Simulation summary

compound  system  theory  remark  result
La-doped HfO2/SiO2 dielectric stack on the (001) surface of silicon  model's only Si atom bonded to five O in the amorphous SiO2 on the channel's lower face in a stack  PBEsol on HSE06 geometries  atoms' shifts narrowly missed their lab check; one small model of the interface; the frozen core made Si's shifts 12% too large in test molecules; includes this model's interface dipole  initial-state Si 2p binding-energy shift (relative to the mean line inside the Si) 1.92 eV
SiO2/Si(111) stack  model's only Si atom bonded to three O and one H in the amorphous SiO2 in a stack  PBEsol on HSE06 geometries  atoms' shifts narrowly missed their lab check; one small model of the interface; the frozen core made Si's shifts 12% too large in test molecules; includes this model's interface dipole  initial-state Si 2p binding-energy shift (relative to the mean line inside the Si) 0.70 eV
SiO2 on the {0001} faces of 4H-SiC (structural model 2)  model's only Si atom bonded to three C and one H in the 4H-SiC in a stack  PBEsol on HSE06 geometries  atoms' shifts narrowly missed their lab check; one small model of the interface; the frozen core made Si's shifts 12% too large in test molecules  initial-state Si 2p binding-energy shift (relative to the mean line inside the 4H-SiC) -0.47 eV
relaxed Si0.5Ge0.5(001) capped with SiO2  model's only Si atom bonded to two O and two Si in the Si0.5Ge0.5 in a stack  PBEsol on HSE06 geometries  atoms' shifts narrowly missed their lab check; one small model of the interface; the alloy is an ordered stand-in; the frozen core made Si's shifts 12% too large in test molecules  initial-state Si 2p binding-energy shift (relative to the mean line inside the Si0.5Ge0.5) 0.52 eV
SiO2 on relaxed Si0.25Ge0.75(001)  model's only Si atom bonded to two O and two Si in the Si0.25Ge0.75 in a stack  PBEsol on HSE06 geometries  atoms' shifts narrowly missed their lab check; one small model of the interface; the alloy is an ordered stand-in; the frozen core made Si's shifts 12% too large in test molecules  initial-state Si 2p binding-energy shift (relative to the mean line inside the Si0.25Ge0.75) 0.45 eV
orthorhombic Hf0.5Zr0.5O2(100)/amorphous SiO2 stack  model's only Si atom bonded to five O in the amorphous SiO2 in a stack  PBEsol on HSE06 geometries  atoms' shifts narrowly missed their lab check; one small model of the interface; the alloy is an ordered stand-in; the frozen core made Si's shifts 12% too large in test molecules  initial-state Si 2p binding energy minus the mean value inside amorphous SiO2 -0.16 eV
SiO2/Si0.75Ge0.25(110) stack with the Si0.75Ge0.25 coherently strained to silicon  model's only Si atom bonded to two Si, one Ge and one H in the Si0.75Ge0.25 in a stack  PBEsol on HSE06 geometries  atoms' shifts narrowly missed their lab check; one small model of the interface; the frozen core made Si's shifts 12% too large in test molecules  initial-state Si 2p binding-energy shift (relative to the mean line inside the Si0.75Ge0.25) -0.56 eV
amorphous SiO2 between W(110) electrodes with 1.8 more O per nm²  model's only Si atom bonded to three O and one Si in the amorphous SiO2 in a stack  PBEsol on r2SCAN geometries  atoms' shifts narrowly missed their lab check; one small model of the interface; the stack has a lower, rebuilt form; the shift's zero is unsure by a few tenths of an eV; the frozen core made Si's shifts 12% too large in test molecules  initial-state Si 2p binding-energy shift (relative to the mean line 3 to 5.5 Å from the metal in the amorphous SiO2) -0.19 eV